Computed values

With r2SCAN molecular dynamics, we obtain for one impact of a neutral 50 eV Ar atom on monolayer WSe2 (incident along the normal, aimed at a point 0.1 Å from the middle of the widest gap between the top atoms, on a line that passes 1.81 Å from Se at the top and 1.94 Å from Se at the top, slab at 0 K, depths below the host's highest atom, negative above it) (remark: one trajectory, not a mean) a distance from the projectile to its nearest atom (at 0.8 fs) of 3.87 Å, a distance from the projectile to its nearest atom (at 5 fs) of 3.31 Å, a distance from the projectile to its nearest atom (at 9.2 fs) of 2.79 Å, a distance from the projectile to its nearest atom (at 13.5 fs) of 2.34 Å, a distance from the projectile to its nearest atom (at 18 fs) of 2.02 Å and a distance from the projectile to its nearest atom (at 19.9 fs) of 1.94 Å.
Calculations on one impact of a neutral 50 eV Ar atom on (2×1)-O phase on Mo(110), with half a monolayer of O in threefold hollow sites (incident along the normal, aimed at a point 0.1 Å from the middle of the widest gap between the top atoms, on a line that passes 1.57 Å from Mo 0.1 Å below the top and 1.60 Å from Mo 0.1 Å below the top, slab at 0 K, depths below the host's highest atom, negative above it) with r2SCAN molecular dynamics (remark: one trajectory, not a mean) yield a distance from the projectile to its nearest atom (at 0.8 fs) of 3.78 Å, a distance from the projectile to its nearest atom (at 5 fs) of 3.35 Å, a distance from the projectile to its nearest atom (at 9.2 fs) of 2.99 Å, a distance from the projectile to its nearest atom (at 13.4 fs) of 2.52 Å, a distance from the projectile to its nearest atom (at 17.8 fs) of 2.06 Å and a distance from the projectile to its nearest atom (at 22.5 fs) of 1.74 Å.
With r2SCAN molecular dynamics, we obtain for one impact of a neutral 50 eV Ar atom on bare TiN(100) (incident along the normal, aimed at a point 0.1 Å from the highest atom, which is N, on a line that passes 0.10 Å from N at the top and 0.10 Å from Ti 2.2 Å below the top, slab at 0 K, depths below the host's highest atom, negative above it) (remark: one trajectory, not a mean) a distance from the projectile to its nearest atom (at 0.8 fs) of 3.57 Å, a distance from the projectile to its nearest atom (at 5 fs) of 2.92 Å, a distance from the projectile to its nearest atom (at 9.2 fs) of 2.28 Å, a distance from the projectile to its nearest atom (at 13.5 fs) of 1.70 Å, a distance from the projectile to its nearest atom (at 18.4 fs) of 1.31 Å and a distance from the projectile to its nearest atom (at 20.7 fs) of 1.28 Å.
With r2SCAN molecular dynamics, we obtain for one impact of a neutral 12 eV H atom on bare Si(100), with buckled dimers (p(2×2)) (incident along the normal, on a line that passes 1.79 Å from Si at the top and 0.84 Å from Si 1.4 Å below the top, slab at 0 K, depths below the host's highest atom, negative above it) (remark: one trajectory, not a mean) a distance from the projectile to its nearest atom (at 0.2 fs) of 3.08 Å, a distance from the projectile to its nearest atom (at 1.5 fs) of 2.59 Å, a distance from the projectile to its nearest atom (at 2.8 fs) of 2.17 Å, a distance from the projectile to its nearest atom (at 4 fs) of 1.84 Å, a distance from the projectile to its nearest atom (at 5.3 fs) of 1.65 Å and a distance from the projectile to its nearest atom (at 6.6 fs) of 1.20 Å.
With r2SCAN molecular dynamics, we obtain for one impact of a neutral 25 eV Kr atom on a-SiO2 with F (reconstructed) (incident along the normal, aimed at a point 0.1 Å from the highest Si atom, on a line that passes 0.89 Å from F 0.8 Å above the top and 0.10 Å from Si 0.4 Å below the top, slab at 0 K, depths below the host's highest atom, negative above it) (remark: one trajectory, not a mean; a learned potential made the glass) a distance from the projectile to its nearest atom (at 57.6 fs) of 1.96 Å, a distance from the projectile to its nearest atom (at 97.9 fs) of 3.00 Å, a distance from the projectile to its nearest atom (at 139.5 fs) of 2.61 Å, a distance from the projectile to its nearest atom (at 179.7 fs) of 3.04 Å, a distance from the projectile to its nearest atom (at 263.7 fs) of 3.35 Å and a distance from the projectile to its nearest atom (at 305.7 fs) of 3.60 Å.
Calculations on one impact of a neutral 5 eV H atom on β-Si3N4(0001), bare and reconstructed (incident along the normal, on a line that passes 1.78 Å from N 0.8 Å below the top and 0.46 Å from Si 1.9 Å below the top, slab at 0 K, depths below the host's highest atom, negative above it) with r2SCAN molecular dynamics (remark: one trajectory, not a mean) yield a distance from the projectile to its nearest atom (at 0.3 fs) of 2.86 Å, a distance from the projectile to its nearest atom (at 2.3 fs) of 2.40 Å, a distance from the projectile to its nearest atom (at 4.3 fs) of 2.03 Å, a distance from the projectile to its nearest atom (at 6.4 fs) of 1.51 Å, a distance from the projectile to its nearest atom (at 8.7 fs) of 1.11 Å and a distance from the projectile to its nearest atom (at 10 fs) of 1.24 Å.
With r2SCAN molecular dynamics, we obtain for one impact of a neutral 50 eV Ar atom on clean Ge(100)-p(2×2) with buckled dimers (incident along the normal, on a line that passes 0.78 Å from Ge 3.0 Å below the top and 1.28 Å from Ge 4.4 Å below the top, slab at 0 K, depths below the host's highest atom, negative above it) (remark: one trajectory, not a mean) a distance from the projectile to its nearest atom (at 26.7 fs) of 1.60 Å, a distance from the projectile to its nearest atom (at 30 fs) of 1.44 Å, a distance from the projectile to its nearest atom (at 89.8 fs) of 2.28 Å, a distance from the projectile to its nearest atom (at 218.1 fs) of 2.60 Å, a distance from the projectile to its nearest atom (at 419.1 fs) of 3.33 Å and a distance from the projectile to its nearest atom (at 608.1 fs) of 4.29 Å.
With r2SCAN molecular dynamics, we obtain for one impact of a neutral 50 eV Ar atom on pristine W(110) (incident at 30° from the normal, on a line that passes 0.55 Å from W at the top and 0.63 Å from W 2.1 Å below the top, slab at 0 K, depths below the host's highest atom, negative above it) (remark: one trajectory, not a mean) a distance from the projectile to its nearest atom (at 24.4 fs) of 1.38 Å, a distance from the projectile to its nearest atom (at 30.1 fs) of 1.83 Å, a distance from the projectile to its nearest atom (at 41.4 fs) of 2.57 Å, a distance from the projectile to its nearest atom (at 52.2 fs) of 3.21 Å, a distance from the projectile to its nearest atom (at 57.7 fs) of 3.66 Å and a distance from the projectile to its nearest atom (at 68.5 fs) of 4.63 Å.
Calculations on one impact of a neutral 15 eV Ar atom on monolayer of WS2 (incident along the normal, on a line that passes 0.49 Å from S at the top and 1.42 Å from W 1.6 Å below the top, slab at 0 K, depths below the host's highest atom, negative above it) with r2SCAN molecular dynamics (remark: one trajectory, not a mean) yield a distance from the projectile to its nearest atom (at 1.3 fs) of 3.72 Å, a distance from the projectile to its nearest atom (at 8.9 fs) of 3.08 Å, a distance from the projectile to its nearest atom (at 16.7 fs) of 2.46 Å, a distance from the projectile to its nearest atom (at 25.1 fs) of 1.93 Å, a distance from the projectile to its nearest atom (at 29.3 fs) of 1.83 Å and a distance from the projectile to its nearest atom (at 42.4 fs) of 2.20 Å.
With r2SCAN molecular dynamics, we obtain for one impact of a neutral 5 eV H atom on bare MgO(100) surface (incident along the normal, on a line that passes 1.09 Å from O at the top and 1.11 Å from Mg at the top, slab at 0 K, depths below the host's highest atom, negative above it) (remark: one trajectory, not a mean) a distance from the projectile to its nearest atom (at 0.3 fs) of 3.29 Å, a distance from the projectile to its nearest atom (at 2.3 fs) of 2.71 Å, a distance from the projectile to its nearest atom (at 4.3 fs) of 2.14 Å, a distance from the projectile to its nearest atom (at 6.3 fs) of 1.62 Å, a distance from the projectile to its nearest atom (at 8.6 fs) of 1.17 Å and a distance from the projectile to its nearest atom (at 11.4 fs) of 0.78 Å.
Calculations on one impact of a neutral 50 eV Ar atom on bare Si0.5Ge0.5(100), with buckled dimers (p(2×2)) (incident along the normal, on a line that passes 0.68 Å from Ge 4.4 Å below the top and 1.25 Å from Si 5.8 Å below the top, slab at 0 K, depths below the host's highest atom, negative above it) with r2SCAN molecular dynamics (remark: one trajectory, not a mean) yield a distance from the projectile to its nearest atom (at 26.4 fs) of 2.32 Å, a distance from the projectile to its nearest atom (at 31 fs) of 2.04 Å, a distance from the projectile to its nearest atom (at 38.5 fs) of 1.36 Å, a distance from the projectile to its nearest atom (at 75.8 fs) of 2.05 Å, a distance from the projectile to its nearest atom (at 206.8 fs) of 2.79 Å and a distance from the projectile to its nearest atom (at 332.8 fs) of 2.88 Å.
With r2SCAN molecular dynamics, we obtain for one impact of a neutral 25 eV Ne atom on monolayer MoS2 (incident along the normal, aimed at a point 0.1 Å from the highest Mo atom, on a line that passes 1.77 Å from S at the top and 1.80 Å from S at the top, slab at 0 K, depths below the host's highest atom, negative above it) (remark: one trajectory, not a mean) a distance from the projectile to its nearest atom (at 32.2 fs) of 2.06 Å, a distance from the projectile to its nearest atom (at 40.3 fs) of 2.61 Å, a distance from the projectile to its nearest atom (at 47.9 fs) of 3.01 Å and a distance from the projectile to its nearest atom (at 55.2 fs) of 3.36 Å.
Calculations on one impact of a neutral 15 eV Ar atom on Cu(111) loaded with 9.1 Cl per nm², starting from the bare surface (incident along the normal, on a line that passes 0.84 Å from Cl 1.6 Å above the top and 0.17 Å from Cu 0.4 Å below the top, slab at 0 K, depths below the host's highest atom, negative above it) with r2SCAN molecular dynamics (remark: one trajectory, not a mean) yield a distance from the projectile to its nearest atom (at 53.9 fs) of 2.45 Å, a distance from the projectile to its nearest atom (at 70.5 fs) of 2.73 Å, a distance from the projectile to its nearest atom (at 102.9 fs) of 2.47 Å, a distance from the projectile to its nearest atom (at 145.6 fs) of 2.51 Å, a distance from the projectile to its nearest atom (at 203.7 fs) of 3.22 Å and a distance from the projectile to its nearest atom (at 257.3 fs) of 4.01 Å.
With r2SCAN molecular dynamics, we obtain for one impact of a neutral 35 eV Ar atom on a-Al2O3 with F (reconstructed) (incident along the normal, aimed at a point 0.1 Å from the middle of the widest gap between the top atoms, on a line that passes 0.39 Å from Al 1.4 Å below the top and 1.55 Å from O 0.9 Å below the top, slab at 0 K, depths below the host's highest atom, negative above it) (remark: one trajectory, not a mean; a learned potential made the glass) a distance from the projectile to its nearest atom (at 1 fs) of 3.70 Å, a distance from the projectile to its nearest atom (at 6 fs) of 3.13 Å, a distance from the projectile to its nearest atom (at 11 fs) of 2.57 Å, a distance from the projectile to its nearest atom (at 16 fs) of 1.94 Å, a distance from the projectile to its nearest atom (at 22.4 fs) of 1.44 Å and a distance from the projectile to its nearest atom (at 43.4 fs) of 2.41 Å.
With r2SCAN molecular dynamics, we obtain for one impact of a neutral 25 eV Xe atom on HfO2(-111) (monoclinic, clean surface) (incident along the normal, aimed at a point 0.1 Å from the highest Hf atom, on a line that passes 1.69 Å from O at the top and 0.10 Å from Hf 0.9 Å below the top, slab at 0 K, depths below the host's highest atom, negative above it) (remark: one trajectory, not a mean) a distance from the projectile to its nearest atom (at 73.1 fs) of 2.41 Å, a distance from the projectile to its nearest atom (at 107.8 fs) of 3.01 Å, a distance from the projectile to its nearest atom (at 140.1 fs) of 3.31 Å and a distance from the projectile to its nearest atom (at 171.7 fs) of 3.74 Å.